According to HSE, a neutral Ir vacancy in WMoRuIr [Pmmm] (32-atom cell) has a N(E) within ~0.4 eV of E_F of 0.584 states/eV per atom.
According to BEEF-vdW, 1T-TiTe2 [P-3m1] has a N(E) within ~0.4 eV of E_F of 0.548 states/eV per atom.
At the HSE level, a Sc-on-Ca substitution in Ca2LaIn9 [P4/mmm, tetragonal] (1 out of 4) shows a N(E) within ~0.4 eV of E_F of 0.426 states/eV per atom.
According to TM, Bi substituting for Sb in Zr5GeSb3 [P63/mcm] (1 in 12) has a N(E) within ~0.4 eV of E_F of 0.483 states/eV per atom.